r²SCAN-L predicts that Mg₂RuH₆ [Fm3̄m] (remark: doubtful) has a hole effective mass mh* harmonically averaged over directions of 7.267 m_0.

HSE06 predicts that Ni7Zn3 [C2/m] (spins alternating (010) planes) has a magnetization M of 0.00 μB per atom.

PET-OMat-S (machine-learned potential) gives Sc₃IrZn₂ [P4/mmm] a bulk modulus K of 93 GPa.

r2SCAN predicts that Re2SnS6 [P3m1] has an electronic DOS in a window of about ±0.2 eV centered on the Fermi energy of 0.419 states/eV per atom.

PBEsol gives TaCr₅ [Cmmm] (cell parameters taken from VCr₅) an electronic DOS in a window of about ±0.2 eV centered on the Fermi energy of 0.577 states/eV per atom.

PET-OMat-S (machine-learned potential) gives Ti₃VRh₄ [I4/mmm] an elastic stiffness c44 of 63.12 GPa, a Voigt-Reuss-Hill Poisson ratio ν_VRH of 0.362, a polycrystalline longitudinal elastic wave velocity vl of 5.533 km s⁻¹, a speed of sound (shear waves, polycrystal) of 2.572 km s⁻¹ and a ΘD (elastic) of 352.1 K.

PBEsol predicts that CoRh₆Pd [P4/mmm] has an electronic DOS in a window of about ±0.4 eV centered on the Fermi energy of 1.485 states/eV per atom, a Voigt–Reuss–Hill shear modulus of 138.9 GPa, a VRH-averaged elastic modulus E of 355.3 GPa, a maximum zone-centre vibrational frequency of the computational cell of 247.0 1/cm, a largest local spin magnetic moment μ_spin of 1.687 Bohr magnetons and a Voigt-Reuss-Hill Poisson ratio ν_VRH of 0.279.

r2SCAN gives CaPb2Hf3O9 [Cmmm] (at 4.5 GPa) (remark: doubtful) a hole effective mass mh* harmonically averaged over directions of 1.642 m_0.

PBEsol predicts that Sn₂HgSeTe₂ [I4/mmm] has a D_calc of 7.546 g/cm³, a mean NN distance of 2.876 Å, a cell parameter a of 4.360 Å, a cell length c of 17.88 Å and a mean distance d_avg of the 6 nearest atoms from the Sn site of 3.057 Å.

r2SCAN gives AgZn₂GaTe₄ [I4̄2m] a cell parameter a of 6.232 Å, a cell length c of 12.19 Å, a D_calc of 5.742 g/cm³ and a mean NN distance of 2.658 Å.

PET-OMAD-S (machine-learned potential) predicts that ScTaBi [I4/mmm] has a Voigt–Reuss–Hill shear modulus of 42.19 GPa, a VRH-averaged elastic modulus E of 110.9 GPa, an elastic stiffness c11 of 139.3 GPa, an elastic stiffness c12 of 102.5 GPa, an elastic stiffness c13 of 55.29 GPa and an elastic stiffness c33 of 192.2 GPa.

MACE-MPA-0 (machine-learned potential) predicts that BaFeO2H [P4/mmm] has a bulk modulus K of 118 GPa.